According to r²SCAN+rVV10 on rev-vdW-DF2 geometries, an ordered monolayer of the phosphonic acid C8H19O3P (R-PO(OH)2 → RPO3H* + ½ H2, R = octyl) on pristine Al(111) (3.63 molecules per square nanometre, with 1 in the computational cell) (remark: not checked against measurements) has a bare-surface work function Φ_0 of 4.17 eV.

At the optB88-vdW on rev-vdW-DF2 geometries level, an ordered monolayer of the thiol C18H38S (R-SH → RS* + ½ H2, R = octadecyl) on bare β-Mo2N(001) (3.69 molecules per nm², 2 per cell) (remark: not checked against measurements; r2SCAN+rVV10's magnetism here may be an artefact; noisy by about 0.05 eV) shows a bare-surface work function Φ_0 of 4.15 eV.

At the BEEF-vdW on rev-vdW-DF2 geometries level, an ordered monolayer of the phosphonic acid C10H6F17O3P (R-PO(OH)2 → RPO3H* + ½ H2, R = 1H,1H,2H,2H-perfluorodecyl) on pristine Co(0001) (3.81 molecules per square nanometre, with 2 in the computational cell) (remark: not checked against measurements) shows a bare-surface work function Φ_0 of 5.14 eV.

At the r²SCAN+rVV10 on rev-vdW-DF2 geometries level, an ordered monolayer of the phosphonic acid C6H7O3P (R-PO(OH)2 → RPO3H* + ½ H2, R = phenyl) on pristine Pd(111) (5.09 molecules per square nanometre, with 2 in the computational cell) (remark: not checked against measurements; r2SCAN+rVV10's magnetism here may be an artefact) shows a bare-surface work function Φ_0 of 5.35 eV.

At the optB88-vdW on rev-vdW-DF2 geometries level, an ordered monolayer of the alkyne C8H6 (R-C≡CH → RCC* + ½ H2, R = phenyl) on clean NiAl(110) surface (4.33 molecules per square nanometre, with 2 in the computational cell) (remark: not checked against measurements; noisy by about 0.05 eV) shows a bare-surface work function Φ_0 of 4.88 eV.

According to r²SCAN+rVV10 on rev-vdW-DF2 geometries, an ordered monolayer of the phosphonic acid C12H27O3P (R-PO(OH)2 → RPO3H* + ½ H2, R = dodecyl) on pristine Cu(110) (3.19 molecules per square nanometre, with 2 in the computational cell) (remark: not checked against measurements) has a bare-surface work function Φ_0 of 4.56 eV.

At the optB88-vdW on rev-vdW-DF2 geometries level, an ordered monolayer of the sulfonic acid C10H5F17O3S (R-SO3H → RSO3* + ½ H2, R = 1H,1H,2H,2H-perfluorodecyl) on bare Mo(110) (2.38 molecules per nm², 1 per cell) (remark: not checked against measurements; noisy by about 0.05 eV) shows a bare-surface work function Φ_0 of 4.85 eV.

According to BEEF-vdW on rev-vdW-DF2 geometries, an ordered monolayer of the phosphonic acid C10H6F17O3P (R-PO(OH)2 → RPO3H* + ½ H2, R = 1H,1H,2H,2H-perfluorodecyl) on pristine Ti(0001) (3.37 molecules per square nanometre, with 1 in the computational cell) (remark: not checked against measurements; r2SCAN+rVV10's magnetism here may be an artefact) has a bare-surface work function Φ_0 of 4.53 eV.